1. monoclinic Mg3Nb2O8 (magnesium niobium oxide) (No. 12), -1.5% uniaxial strain along [001]: HSE calculated band gap 6.11 eV
2. tetragonal LiGaO2 (lithium gallium oxide) (No. 122): LDA calculated band gap 3.19 eV; vs measured: LiGaO2 (Pna21): band gap = 5.2 eV
3. cubic Mg2Sc6O (magnesium scandium oxide) (No. 225): GGA-PBEsol (remark: without LO-TO splitting) highest-frequency Γ mode without LO–TO splitting 382 cm⁻¹
4. rhombohedral MgIn2HfO6 (magnesium indium hafnium oxide) (No. 146), -4.5% uniaxial strain along [11-20]: HSE avg. transverse strain εT 1.656 %
5. triclinic BaCu2SnS3Se (No. 1): HSE formation enthalpy -0.93 eV per atom
6. orthorhombic InGaAlSb3 (indium gallium aluminum antimonide) (No. 36): r²SCAN (remark: without LO-TO splitting) highest-frequency Γ mode without LO–TO splitting 313 cm⁻¹
7. tetragonal RbMgH2F (No. 123), +0.75% uniaxial strain along [110]: r²SCAN unit-cell parameter a 4.093 Å, c-axis length 4.089 Å, crystal density 3.170 g/cm3, nearest-neighbor distance averaged over all atoms 2.213 Å, shortest F nearest-neighbour distance 2.045 Å, longest F bond length in the first coordination shell 2.045 Å
8. PdAl2 (Fm-3m): r²SCAN volume 17.1 Å^3/atom
9. tetragonal CaZn2WAs4 (calcium zinc tungsten arsenide) (No. 121): GGA-PBEsol DOS within ~0.2 eV of EF 0.111 states/eV per atom, C11 79.22 GPa, C12 50.99 GPa, C13 50.89 GPa, C33 61.47 GPa, C44 -8.89 GPa
10. tetragonal K2H2S (No. 139): GGA-PBEsol calculated band gap 3.42 eV
11. trigonal MgCdS2 (magnesium cadmium sulfide) (No. 156), -3% uniaxial strain along [1-100]: RS-DDH calculated band gap 3.27 eV
12. rhombohedral Pb7S2Se3Te2 (No. 160): PET-OMAD-S (machine-learned potential) volume 37.3 Å^3/atom